Simulation summary

Sn₄As₃P in #221, neutral As antisite on the Sn site (As_Sn) (next to 6 As), 32-site supercell by PBE => mean outward relaxation of the nearest neighbours around the defect -0.074 Å, maximum atomic displacement in the host lattice 0.160 Å
Cd₄Zn₂S₃Se₃ in #156, neutral Cd monovacancy (V_Cd) (site 3 of 4), 36-site supercell by PBEsol => mean outward relaxation of the nearest neighbours around the defect -0.295 Å, maximum atomic displacement in the host lattice 0.350 Å
α-LiAlO2 in R-3m, neutral O vacancy, under -0.75% of biaxial strain in the (0001) plane ({111} on the underlying cubic axes), 28-atom cell by PBEsol => mean outward relaxation of the nearest neighbours around the defect 0.007 Å, maximum atomic displacement in the host lattice 0.052 Å
Tl3NbS2Se2 in Fmm2, neutral S vacancy, 32-atom cell by PBE => mean outward relaxation of the nearest neighbours around the defect 0.126 Å, maximum atomic displacement in the host lattice 0.399 Å